| crystal | symmetry | method | formation energy [eV per atom] |
|---|---|---|---|
| Ni3Pb2S2 | R-3m | PBEsol | -0.38 |